When the (11-20) surface of Co2AgCu (space group R3m) (7.8 Å film) is calculated with DFT-PBEsol, the magnetic moment is 0.85 μB/atom.